{"formula": "OH-terminated α-cristobalite SiO₂(101) with 4.9 single Si-OH groups per nm²", "case": "band of the Mo-O stretch of O bonded to Mo (one mode per cell) at the reacting site before the step O-MoOCl3* + H2S → O-MoOCl2(SH)* + HCl (earlier: MoOCl4 binds at O-H and loses Cl as HCl), cell area 1.6 nm²", "xc": "PBEsol", "remark": "not checked against measurements", "integrated IR absorption intensity per cell, polarised along the surface normal [km/mol]": 10}